Calculated properties

## α-cristobalite SiO₂(101) with 4.9 Q³ silanols/nm², B atom (in a molecule with no bond to the surface; bonded to 3 O) of intact adsorbed B(OEt)3, coverage 0.61 per nm²
PBEsol ΔSCF on r2SCAN+rVV10 geometries results
remark: not checked against measurements
core-level B 1s binding-energy shift (relative to B bonded to 3 O in gaseous B(OEt)3): 0.93 eV

## c-boron nitride, C_N-C_N pair, charge 0, atom: B with 2 N at 1.51 Å and 2 C at 1.63 Å, 1.6 Å from the defect
r2SCAN ΔSCF results
remark: such values missed their lab check, which had only other elements; less sure, as charge may have moved towards the hole
ΔEB(B 1s) relative to the perfect crystal: -1.26 eV
final-state relaxation contribution to the B 1s BE shift from the perfect-lattice value: -0.66 eV